Calculated properties

| crystal | space group | functional | colour CIELAB (L*) | colour CIELAB (a*) | colour CIELAB (b*) | colour CIELAB (C*) |
|---|---|---|---|---|---|---|
| In3RhSc3Ge2 | P-62m, hexagonal | r2SCAN meta-GGA | 76 | 0.00 | -3 | 3 |
| Nb4Ru5Ir | P-1 | r2SCAN meta-GGA | 82 | 0.00 | 0.00 | 1 |
| Hf3ZrAg2 | P4mm | r2SCAN meta-GGA | 77 | 2 | -4 | 5 |
| AlZnPd | I4mm, tetragonal | r2SCAN meta-GGA | 79 | 2 | 5 | 5 |
| Y4GeBi2Se | P2/m, monoclinic | r2SCAN+rVV10 | 66 | 3 | 1 | 3 |
| FeCrB | Ima2, orthorhombic | r2SCAN meta-GGA | 80 | 0.00 | 4 | 4 |
| AlZn3Au4Sr2 | P-4m2, tetragonal | r2SCAN meta-GGA | 87 | 0.00 | 3 | 3 |
| Ta5GeB2 | I4/mcm | r2SCAN meta-GGA | 76 | 1 | 3 | 3 |
| IrNi | C2/m, monoclinic | r2SCAN meta-GGA | 89 | 0.00 | 4 | 4 |
| Ag4Mg5Sc | P4/mmm, tetragonal | r2SCAN meta-GGA | 86 | 1 | -3 | 3 |
| Be26ULa | F432, cubic | r2SCAN meta-GGA | 73 | 2 | -1 | 2 |
| Cu4Pt3Ti2 | C2/m, monoclinic | r2SCAN meta-GGA | 81 | 0.00 | -1 | 1 |
| ScV4Mn5 | P4/mmm | r2SCAN meta-GGA | 74 | 1 | 0.00 | 1 |
| Pt4Th3 | R-3, rhombohedral | r2SCAN meta-GGA | 74 | 2 | 3 | 4 |
| BeRu2V | P4/mmm, tetragonal | r2SCAN meta-GGA | 82 | 0.00 | -3 | 3 |
| Pd2AgSe3 | P-3m1, trigonal | r2SCAN meta-GGA | 78 | 1 | 2 | 2 |
| IrPbBr6 | C2/m, monoclinic | r2SCAN+rVV10 | 48 | -2 | -3 | 4 |
| PdPt3Se8 | R-3m | r2SCAN+rVV10 | 74 | 0.00 | -1 | 1 |
| BiIn2Pt9 | P4/mmm, tetragonal | r2SCAN meta-GGA | 84 | 1 | 3 | 3 |
| RhPd3B2 | C2/m | r2SCAN meta-GGA | 76 | 1 | 4 | 4 |
| Ba2In3Al4Sn | P-4m2 | r2SCAN meta-GGA | 83 | 0.00 | -2 | 2 |
| Ni2LaSi | Cmcm, orthorhombic | r2SCAN meta-GGA | 78 | -3 | 5 | 6 |
| Mn2Hf | R-3m, rhombohedral | r2SCAN meta-GGA | 79 | 1 | 1 | 2 |
| Zn7Au5 | C2/m, monoclinic | r2SCAN meta-GGA | 88 | 2 | 3 | 4 |
| AlIrRhTa | I-4m2, tetragonal | r2SCAN meta-GGA | 76 | 1 | -2 | 2 |
| La2Pd6Sb3 | P-62m | r2SCAN meta-GGA | 78 | -1 | 7 | 7 |
| La3Se2S | P-3m1 | r2SCAN+rVV10 | 58 | 16 | 13 | 21 |
| Ca3Ir4Si4 | Immm | r2SCAN meta-GGA | 79 | -4 | 5 | 6 |
| SrAl4 | I4/mmm | r2SCAN meta-GGA | 82 | 1 | -5 | 5 |
| Ga2PdRhSr | I-4m2, tetragonal | r2SCAN meta-GGA | 82 | -1 | 11 | 11 |
| Ag4Mg5Ge | P4/mmm, tetragonal | r2SCAN meta-GGA | 92 | -3 | 1 | 3 |
| Zn3Pd2Ti2 | C2/m, monoclinic | r2SCAN meta-GGA | 78 | 0.00 | 11 | 11 |